compound, symmetry, functional, mean atomic volume [Å³/atom]
MoRh₃Pt₁₂, "P4/mmm, No. 123", DFT-r2SCAN, 15.0